| compound | case | functional | remark | reverse E$_{a}$ relative to isolated adsorbed products [eV] |
|---|---|---|---|---|
| decomposition of surface-bound SiH$_{2}$I$_{2}$ to surface-bound SiH$_{2}$I and I on Si-terminated PtSi(011) (b < a < c) bearing an Pt precoverage of 17.7 per nm² | 1.58 nm² cell | rev-vdW-DF2 | this method missed its lab check on clean surfaces' barriers; the surface itself rearranges; an adsorbed state may be short-lived; the saddle is mainly another motion than the bond's breaking; further bonds break past the saddle | 1.71 |